compound	symmetry	case	theory	result
YTiIr₂Ga	I-4m2, no. 119	193Ir Mössbauer spectroscopy	r2SCAN	Ir Mössbauer ΔEQ -5.62 mm/s; principal EFG component Vzz at the Ir site -35.0 ×10²¹ V/m²; electric field gradient asymmetry η at the iridium nucleus 0.50
Ag₆AuZn₅	Immm, no. 71	197Au Mössbauer spectroscopy	r2SCAN	Au Mössbauer ΔEQ -0.30 mm/s; principal EFG component Vzz at the Au site -2.56 ×10²¹ V/m²; electric field gradient asymmetry η at the gold nucleus 0.85
MgNiAu₂	P4/mmm, no. 123	197Au Mössbauer spectroscopy	r2SCAN	Au Mössbauer ΔEQ -1.49 mm/s; principal EFG component Vzz at the Au site -13.1 ×10²¹ V/m²; electric field gradient asymmetry η at the gold nucleus 0.65
LaAu₄Sn₆	I-42m, no. 121	197Au Mössbauer spectroscopy	r2SCAN	Au Mössbauer ΔEQ -0.61 mm/s; principal EFG component Vzz at the Au site -5.61 ×10²¹ V/m²; electric field gradient asymmetry η at the gold nucleus 0.32
MnAu3Te4	P-43m	197Au Mössbauer spectrum	r2SCAN+rVV10	Au Mössbauer ΔEQ -0.29 mm/s; principal EFG component Vzz at the Au site -2.73 ×10²¹ V/m²; electric field gradient asymmetry η at the gold nucleus 0.00
La6Pt2AuN	P21/c	197Au Mössbauer spectrum	r2SCAN	Au Mössbauer ΔEQ -1.59 mm/s; principal EFG component Vzz at the Au site -14.0 ×10²¹ V/m²; electric field gradient asymmetry η at the gold nucleus 0.65
PuIrIn₅	P4/mmm, no. 123	193Ir Mössbauer spectroscopy	r2SCAN	Ir Mössbauer ΔEQ -0.21 mm/s; principal EFG component Vzz at the Ir site -1.36 ×10²¹ V/m²; electric field gradient asymmetry η at the iridium nucleus 0.00
Cs₃RbAu₂Bi₂	Pm, no. 6	197Au Mössbauer spectroscopy	r2SCAN+rVV10	Au Mössbauer ΔEQ -4.92 mm/s; principal EFG component Vzz at the Au site -46.1 ×10²¹ V/m²; electric field gradient asymmetry η at the gold nucleus 0.18
Ni₂AuSe₃	P-3m1, no. 164	197Au Mössbauer spectroscopy	r2SCAN	Au Mössbauer ΔEQ -0.74 mm/s; principal EFG component Vzz at the Au site -7.02 ×10²¹ V/m²; electric field gradient asymmetry η at the gold nucleus 0.00
Mg₈Au₂Ge	Immm, no. 71	197Au Mössbauer spectroscopy	r2SCAN	Au Mössbauer ΔEQ 0.65 mm/s; principal EFG component Vzz at the Au site 5.86 ×10²¹ V/m²; electric field gradient asymmetry η at the gold nucleus 0.50
Ti2AuZn	P4/mmm	197Au Mössbauer spectrum	r2SCAN	Au Mössbauer ΔEQ -2.64 mm/s; principal EFG component Vzz at the Au site -24.9 ×10²¹ V/m²; electric field gradient asymmetry η at the gold nucleus 0.00
TaAgAu	P4/nmm	197Au Mössbauer spectrum	r2SCAN	Au Mössbauer ΔEQ -0.92 mm/s; principal EFG component Vzz at the Au site -8.72 ×10²¹ V/m²; electric field gradient asymmetry η at the gold nucleus 0.00
Pd₆AuAl₂	C2/m, no. 12	197Au Mössbauer spectroscopy	r2SCAN	Au Mössbauer ΔEQ 1.31 mm/s; principal EFG component Vzz at the Au site 10.8 ×10²¹ V/m²; electric field gradient asymmetry η at the gold nucleus 0.96
Ti₄IrC₂	Cmcm, no. 63	193Ir Mössbauer spectroscopy	r2SCAN	Ir Mössbauer ΔEQ -4.23 mm/s; principal EFG component Vzz at the Ir site -27.3 ×10²¹ V/m²; electric field gradient asymmetry η at the iridium nucleus 0.17
Mg₅AuIn₄	P4/mmm, no. 123	197Au Mössbauer spectroscopy	r2SCAN	Au Mössbauer ΔEQ 0.70 mm/s; principal EFG component Vzz at the Au site 6.58 ×10²¹ V/m²; electric field gradient asymmetry η at the gold nucleus 0.00
YIr₂Ga₅	Immm, no. 71	193Ir Mössbauer spectroscopy	r2SCAN	Ir Mössbauer ΔEQ 2.27 mm/s; principal EFG component Vzz at the Ir site 13.8 ×10²¹ V/m²; electric field gradient asymmetry η at the iridium nucleus 0.63
PdAuAl	Cmcm, no. 63	197Au Mössbauer spectroscopy	r2SCAN	Au Mössbauer ΔEQ -0.54 mm/s; principal EFG component Vzz at the Au site -5.08 ×10²¹ V/m²; electric field gradient asymmetry η at the gold nucleus 0.22
Ag₅AuZn₆	Immm, no. 71	197Au Mössbauer spectroscopy	r2SCAN	Au Mössbauer ΔEQ 0.23 mm/s
Pt₂Cu₂Au	Cmmm, no. 65	197Au Mössbauer spectroscopy	r2SCAN	Au Mössbauer ΔEQ 0.92 mm/s; principal EFG component Vzz at the Au site 8.48 ×10²¹ V/m²; electric field gradient asymmetry η at the gold nucleus 0.34
AuAsSe	P2₁/c, no. 14	197Au Mössbauer spectroscopy	r2SCAN+rVV10	Au Mössbauer ΔEQ 3.44 mm/s; principal EFG component Vzz at the Au site 30.9 ×10²¹ V/m²; electric field gradient asymmetry η at the gold nucleus 0.54
ScRhAu₂	I4/mmm, no. 139	197Au Mössbauer spectroscopy	r2SCAN	Au Mössbauer ΔEQ 0.38 mm/s; principal EFG component Vzz at the Au site 3.60 ×10²¹ V/m²; electric field gradient asymmetry η at the gold nucleus 0.00
Sr₂IrAl	R3m, no. 160	193Ir Mössbauer spectroscopy	r2SCAN+rVV10	Ir Mössbauer ΔEQ 1.36 mm/s; principal EFG component Vzz at the Ir site 8.83 ×10²¹ V/m²; electric field gradient asymmetry η at the iridium nucleus 0.00
Ce3Ir2Cu2Si4	Immm	193Ir Mössbauer spectrum	r2SCAN	Ir Mössbauer ΔEQ -0.97 mm/s; principal EFG component Vzz at the Ir site -6.28 ×10²¹ V/m²; electric field gradient asymmetry η at the iridium nucleus 0.13
Ni₄IrPd	P4/mmm, no. 123	193Ir Mössbauer spectroscopy	r2SCAN	Ir Mössbauer ΔEQ 0.35 mm/s; principal EFG component Vzz at the Ir site 2.25 ×10²¹ V/m²; electric field gradient asymmetry η at the iridium nucleus 0.00